First-principles data

1. Zn₃SSeTe (100) surface [#44], 10.1 Å thin film: HSE06 hybrid DFT ionization energy 5.83 eV
2. SnPbMgS₃ (11-20) surface [#156], 4.0 Å thin film: DFT-LDA (remark: doubtful: it includes the strain energy of another functional's geometry) surface energy 0.35 J/m2